{"formula": "amorphous InGaO_x (In/Ga = 1/1)", "case": "Ga atom (bonded to 5 O at 1.82 to 2.31 Å), defect-free, melt-quenched sample 2", "xc": "r²SCAN with semicore states", "remark": "such values missed their lab check; a learned potential made the glass", "quadrupole interaction constant C_Q of the ⁷¹Ga nucleus [MHz]": -26.9}
{"formula": "amorphous InGaO_x (In/Ga = 1/2)", "case": "Ga atom (bonded to 5 O at 1.89 to 1.99 Å), defect-free, melt-quenched sample 2", "xc": "HSE06 on r²SCAN geometries", "remark": "such values missed their lab check; a learned potential made the glass", "quadrupole interaction constant C_Q of the ⁷¹Ga nucleus [MHz]": -17.6}
{"formula": "dissociation of adsorbed CH3CH2CH3 into adsorbed CH3CH2CH2 and H on Mo(111)", "xc": "rev-vdW-DF2", "remark": "not checked against measurements", "ΔrE for separately adsorbed species [eV]": -0.34}
{"formula": "Si dangling bond (backed by two Ge and one Si) with added CH3 near the interface of HfO2/SiO2 on Si0.75Ge0.25(001) strained to Si", "case": "0.6 Å into the Si0.75Ge0.25 from interface 4, lower (001) face of Si0.75Ge0.25 against SiO2", "xc": "HISS", "remark": "one site in one model; the site was built around H, so may be tight; a lower structure may be missing; not checked against measurements", "passivation reaction energy (negative if exothermic) exchanging atoms with graphite and H2 molecules (Fermi level at mid-gap of Si0.75Ge0.25) [eV]": -1.13, "passivation reaction energy (negative if exothermic) from CH4, releasing 1/2 H2 (Fermi level at mid-gap of Si0.75Ge0.25) [eV]": 0.32}
{"formula": "the gas-phase reaction InH2(NH2) → InH + NH3", "xc": "ωB97M-V//PBE0-D3(BJ)", "remark": "not checked against measurements", "ΔrH(298 K) [kJ mol⁻¹]": 26.2, "free energy change ΔG for the reaction at 298 K, 1 bar [kJ mol⁻¹]": -9, "free energy change ΔG for the reaction at 500 K, 1 bar [kJ mol⁻¹]": -32, "free energy change ΔG for the reaction at 700 K, 1 bar [kJ mol⁻¹]": -55}
{"formula": "beta-Ga2O3", "case": "tantalum atom occupying a gallium lattice site, most stable configuration of each charge state", "xc": "HSE06 hybrid DFT", "remark": "the supercell may bias an open shell's anisotropy; not checked against measurements", "dΔE_f/dε for (001) in-plane biaxial strain (positive in tension), q = +1, εF = 0 at the VBM [meV/%]": -128, "strain coefficient of the formation energy for uniaxial stress along [100], tension positive, charge state q = +1, EF = VBM [meV/%]": -3}
{"formula": "boron-doped wurtzite GaN (16.7% of cation sites)", "case": "(0001)-oriented film at -2% biaxial strain, single Ga40B8N48 special quasirandom structure", "xc": "r²SCAN+rVV10", "remark": "not checked against measurements", "a-axis lattice constant [angstrom]": 3.009, "lattice constant c [angstrom]": 5.091}
{"formula": "NiAl(110) + 13.0 I/nm² (adsorbed on the bare surface)", "case": "removal of one surface atom as NiI2(g), surface unit cell of 0.92 nm²", "xc": "rev-vdW-DF2//r²SCAN+rVV10", "remark": "not checked against measurements; a rebuilt layer, which a real surface needn't reach; an upper bound", "removal energy at the easiest site found, with any ligands taken from the surface [eV]": 1.22}
{"formula": "gaseous chlorodimethylindium (InMe2Cl)", "case": "Cl atom (bonded to In), isolated molecule", "xc": "PBEsol ΔSCF on r²SCAN+rVV10 geometries", "remark": "its lab check passed, but lacked some of these elements", "binding energy Eb of the chlorine 2p3/2 level with respect to the vacuum level on a scale anchored to one measured peak [eV]": 204.31, "Cl 2p3/2 BE shift (reference: Cl attached to H in HCl vapor) [eV]": -3.08}
{"formula": "MoO2Cl adsorbed on tetragonal MoSi2(110) with mixed Mo/Si termination", "xc": "rev-vdW-DF2", "minimum bond length from adsorbed-species molybdenum to surface silicon [angstrom]": 2.40, "nearest-neighbour distance from adsorbate Mo to surface Mo [angstrom]": 2.94, "minimum bond length from adsorbed-species chlorine to surface molybdenum [angstrom]": 2.92, "minimum bond length from adsorbed-species oxygen to surface molybdenum [angstrom]": 2.13, "length of the Mo–Cl bond in the adsorbed state [angstrom]": 2.43, "length of the Mo–O bond in the adsorbed state [angstrom]": 1.84}
{"formula": "amorphous AlOF", "case": "reaction Al* + F* + HNMe2(g) → Al(NMe2)* + HF(g) at a top Al atom (originally bonded to 4 F and 2 O), in a rebuilt form of the surface, 1.39 nm² cell", "xc": "HSE06-D3(BJ)//r²SCAN+rVV10", "remark": "not checked against measurements; one site of one small amorphous model", "ligand uptake energy (negative = exothermic) [eV]": 0.66}
{"formula": "borophosphosilicate glass (BPSG) with 3 B and 2 P atoms per 14 Si atoms (Si28B6P4O75 cell)", "case": "reaction P=O + NH3 → P(NH2)-OH of one molecule with one P=O bond, at one 1.45 Å bond picked for a low transition state, with the attacked P bonded to O at 1.45, O at 1.56, O at 1.57 and O at 1.58 Å, and the double bond's O to P at 1.45 Å, the 1st of 2 such", "xc": "transition-state theory on r²SCAN+rVV10", "remark": "not checked against measurements; the glass is a bond-switching model; no tunnelling or back reaction", "log10(A/s⁻¹) at 900 °C (ZPE term included in A)": 11.2}
{"formula": "C substituting for Si at the coincidence interface of B20 CoSi(001) with Ti-terminated TiN(111)", "case": "one solute atom per 1.15 nm², matched at 6:15 surface cells, rotated by 0°, TiN strained by 1.5% and -2.4%", "xc": "RPBE", "remark": "the same calculation in r2SCAN missed its lab check; an idealized interface, with no sites tried inside the TiN; the interface was relaxed in a higher electronic state; the conductor would break within itself first", "Rice-Wang change in cleavage work per impurity atom (negative when embrittling), impurity left on the TiN side of the cleaved interface [eV]": 0.47}
{"formula": "gas-phase reaction ZnCl2(NHMe2) → ZnCl2 + HNMe2", "xc": "a collision-limit estimate on r²SCAN-D4//PBE0-D3(BJ)", "remark": "not checked against measurements", "upper bound on log10(k∞/s⁻¹) at 200 °C": 5.6, "upper bound on log10(k∞/s⁻¹) at 300 °C": 7.6, "upper bound on log10(k∞/s⁻¹) at 400 °C": 9.0}
{"formula": "a Si dangling bond (backed by three N) near the interface of Si3N4 on the polar faces of GaN", "case": "5.1 Å into the amorphous Si3N4 from interface 2, the N face, (000-1), of GaN against Si3N4, total charge 0, reaction: Si• + HF → Si-F + H", "xc": "r²SCAN+rVV10 + transition-state theory with a kT/h prefactor", "remark": "one path at one site in one model; a higher saddle may be missing; more than one step, with one saddle converged; not checked against measurements", "log10 of the reverse-reaction rate per second with zero-point vibrational energy correction, 125 °C": 6.4, "log10 of the reverse-reaction rate per second with zero-point vibrational energy correction, 400 °C": 9.3}
{"formula": "the gas-phase reaction Cu(dmap)2 + HF → CuF(dmap) + Hdmap", "case": "dmap: 1-dimethylamino-2-propoxo", "xc": "transition-state theory on ωB97M-V//PBE0-D3(BJ)", "remark": "not checked against measurements; the saddle lies below the separated products; the reactants first form a complex; the barrier from the reactants' complex may be much higher", "log10 of the pseudo-first-order rate constant in s⁻¹ at 100 Pa of co-reactant and 200 °C": 5.4, "log10 of the pseudo-first-order rate constant in s⁻¹ at 100 Pa of co-reactant and 300 °C": 6.3, "log10 of the pseudo-first-order rate constant in s⁻¹ at 100 Pa of co-reactant and 400 °C": 6.8}